## gaseous [FeI2]2
ωB97M-V//PBE0-D3(BJ) results
remark: spin-contaminated; a ground state's spin is unsure
energy of the nonet relative to the singlet: 10 kJ/mol